{"formula": "triiron tetraoxide", "sg": "F-43m, #216", "case": "point defect Al(Fe) (site 1 of 3), sublattice concentration 1/12", "xc": "PBE", "D(E) averaged from about 0.4 eV below to about 0.4 eV above E_F [states/eV per atom]": 0.554, "spin polarization ratio near the Fermi energy [%]": -59.05, "net spin magnetisation per cell [Bohr magnetons]": 30.9, "highest spin magnetic moment among all atomic sites [Bohr magnetons]": 3.945}
{"formula": "In4Ga3As7", "sg": "Cm, #8", "case": "point defect V(In)^0 (site 3 of 4), 42-site supercell", "xc": "PBEsol", "calculated HOMO-LUMO energy gap ΔE_HL [eV]": 0.000}
{"formula": "Cd2ZnS2Se", "sg": "Imm2, #44", "xc": "HSE06@PBE", "calculated smallest valence-to-conduction band gap at the same k-point [eV]": 2.082}
{"formula": "C15 SrIr2", "case": "point defect Ni(Ir), sublattice concentration 1/16", "xc": "PBEsol", "remark": "doubtful: it includes the strain energy of another functional's geometry", "energy of substitution [eV]": 0.10}
{"formula": "BiSbS3", "sg": "Cm, #8", "case": "2D slab, 1 monolayer", "xc": "PBE+D3(BJ)", "enthalpy of formation [eV atom⁻¹]": -0.35}
{"formula": "FeCoB", "sg": "Fmmm, #69", "xc": "LDA (VWN)", "net magnetization [μB per atom]": 0.85}
{"formula": "ordered Sn0.5Si1.5GeN4", "sg": "Pm, #6", "xc": "HSE06@PBE", "calculated energy gap [eV]": 3.99}
{"formula": "MgZnTe2", "sg": "P3m1", "case": "under -0.8% of biaxial strain in the (0001) plane", "xc": "PBEsol", "a-axis length [Å]": 4.365, "cell length c [Å]": 7.342}